Calculated properties

[r2SCAN with HSE06 band edges] trigonal Bi2 O6 Sr1 (No. 162), O_i defect, chemical potentials set by the host's decomposition products: formation energy with Fermi level at valence band top (charge +3) = -2.12 eV, formation energy with Fermi level at valence band top (charge +2) = -1.39 eV, formation energy with Fermi level at valence band top (charge +1) = -0.42 eV, formation energy with Fermi level at valence band top (charge 0) = 1.38 eV, formation energy with Fermi level at valence band top (charge -1) = 4.91 eV
[r²SCAN] triclinic Al1 Cu4 In3 Se8 (No. 1), (001)-oriented surface, terminated by Cu over Se, from the bulk band edges: electron affinity = 4.8 eV
[r²SCAN] Ba2Y0.25Tm0.75RuO6 (No. 225), randomly mixed alloy: mean nearest neighbour distances (Y–O) = 2.21 Å, mean nearest neighbour distances (Tm–O) = 2.19 Å
[r2SCAN with HSE06 band edges] tetragonal Ge1 Li2 S4 Sr1 (No. 121), Co_Li defect, in the growth regime where the defect forms most readily: formation energy with Fermi level in mid gap = 0.49 eV
[HSE06] anorpiment (As2S3) (No. 2), Ge_As defect, 2i Wyckoff site with reduced coordinates (0.06, 0.14, 0.33): transition level above valence band (+1/0) = 0.22 eV, transition level below conduction band (+1/0) = 2.42 eV, transition level above valence band (0/-1) = 0.93 eV, transition level below conduction band (0/-1) = 1.71 eV
[HSE06] SrSeO3 (P21/c), S on O's site, site 4e at 0.35 -0.06 0.77: transition level above valence band (+4/0) = 0.68 eV, transition level below conduction band (+4/0) = 5.21 eV
[r2SCAN with HSE06 band edges] SrGa2O4 (P21), Ga on Sr's site, site 2a at 0.2 0 0.04, in the growth that favours it most: formation energy with Fermi level in mid gap = 1.33 eV
[r²SCAN] tetragonal Bi1 Cu3 S4 (No. 121), (001)-oriented surface, terminated by half a layer of Cu over 2 S: work function = 5.6 eV
[r2SCAN+rVV10 with HSE06 band edges] monoclinic La4 N2 Se3 (No. 15), Br_Se defect, 8f (0.12, 0.13, 0.54): transition level above valence band (+1/0) = 2.35 eV, transition level below conduction band (+1/0) = 0.04 eV
[r²SCAN] PtSbS (P213), (210) surface, ending in S over S and 2 Pt: tensile surface stress averaged over directions = 1.2 N/m
[r²SCAN] monoclinic Cu1 In1 S1 Se1 (No. 9), (010)-oriented surface, terminated by Se over In, from the bulk band edges: ionization energy = 5.0 eV
[r2SCAN with HSE06 band edges] monoclinic Ge3 Mg2 O8 (No. 12), Ge_i defect: unpaired electrons (charge +4) = 0.00, unpaired electrons (charge +2) = 0.00, unpaired electrons (charge +1) = 1, unpaired electrons (charge 0) = 0.00, unpaired electrons (charge -1) = 1, unpaired electrons (charge -2) = 0.00
[r2SCAN+rVV10 with HSE06 band edges] triclinic Ge1 P1 Rb3 Se7 (No. 2), I_Se defect, 2i Wyckoff site with reduced coordinates (0.47, 0.48, 0.7): zero phonon line (hole capture at charge -1) = 1.34 eV, relaxation energy (hole capture at charge -1) = 0.46 eV, mean phonon energy (hole capture at charge -1) = 17 meV, lower bound on the Huang Rhys factor (hole capture at charge -1) = 27.1, classical barrier to nonradiative capture (hole capture at charge -1) = 0.42 eV, emission peak if radiative (hole capture at charge -1) = 0.88 eV
[r2SCAN with HSE06 band edges] monoclinic C1 Cl1 La1 N2 (No. 11), La_i defect, chemical potentials set by the host's decomposition products: formation energy with Fermi level at valence band top (charge +3) = -2.79 eV, formation energy with Fermi level at valence band top (charge +2) = 0.11 eV, formation energy with Fermi level at valence band top (charge 0) = 6.32 eV
[r²SCAN] L12 Cu3Al, (100)-oriented surface, terminated by 2 Cu over CuAl and, on the other side, terminated by CuAl over 2 Cu: mean surface energy = 1.77 J/m², mean tensile surface stress averaged over directions = 1.5 N/m
[HSE06] tetragonal Se1 Te1 Zn2 (No. 115), Al_Zn defect: transition level above valence band (+1/0) = 1.97 eV, transition level below conduction band (+1/0) = 0.02 eV
[r²SCAN] cubic Au1 Ca4 Mg1 (No. 216), (111)-oriented surface, terminated by 3 Ca over Mg3Au: work function = 3.0 eV
[HSE06] 2H-MoSe2 (P63/mmc), F on Se's site: transition level above valence band (+1/0) = 0.60 eV, transition level below conduction band (+1/0) = 0.81 eV
[r²SCAN] trigonal B2 F1 O4 Sb1 (No. 145), (11-20)-oriented surface, terminated by F (out of OF) over B (out of SbB2), O, Sb, half a layer of O and O, from the bulk band edges: electron affinity = 2.6 eV
[r2SCAN+rVV10 with HSE06 band edges] monoclinic S3 Se1 Zr2 (No. 12), V_Zr defect, 4i, frac. coords. 0.25 0 0.63, growth conditions minimizing the defect's E_form (remark: further charges may be stable): formation energy with Fermi level at valence band top (charge +2) = 2.23 eV, formation energy with Fermi level at valence band top (charge 0) = 3.09 eV, formation energy with Fermi level at valence band top (charge -1) = 4.81 eV, formation energy with Fermi level at valence band top (charge -2) = 5.04 eV, formation energy with Fermi level at valence band top (charge -4) = 7.30 eV
[HSE06] zinc-blende GeSi (No. 216), (100)-oriented surface, terminated by Ge over Si, from the bulk band edges: electron affinity = 3.9 eV
[r2SCAN with HSE06 band edges] Be2GeSiAs4 (I-4), O on As's site: emission width at 300 K (hole capture at charge -1) = 0.33 eV
[r2SCAN+rVV10 with HSE06 band edges] tetragonal Mg1 Se2 Zn1 (No. 122), Mg_i defect, in the growth regime where the defect forms most readily: formation energy with Fermi level in mid gap = 1.59 eV
[r2SCAN+rVV10 with HSE06 band edges] zinc-blende InAs, Be_In defect, in the growth regime where the defect forms most readily: formation energy with Fermi level in mid gap = 0.57 eV